Simulation summary

formula, space group, functional, density of states N(E) averaged over approximately EF ± 0.2 eV [states/eV per atom]
LaTiC, Pmmn, SG4, 1.018